First-principles data

Within LAK on r²SCAN geometries, InGaZnO4 (R3m) with Pb on 25% of the Ga sites (3.1×10²¹ cm⁻³) (crystal with Ga and Zn in separate layers, periodic array of neutral dopants, at the undoped r2SCAN lattice, no spin-orbit coupling) (remark: not checked against measurements; its carriers are neither clearly free nor bound) is found to have a calculated mean energy of the majority-spin Pb s level in the gap above the valence band edge of 1.85 eV, a calculated majority-spin Pb s gap-level bottom above the VBM of 1.15 eV, a calculated maximum energy of the majority-spin Pb s-derived gap states above the VBM of 2.12 eV, a majority-spin in-gap Pb s level occupation of 86 % and a fraction on the lead atom of the majority-spin Pb s level in the gap of 35 %.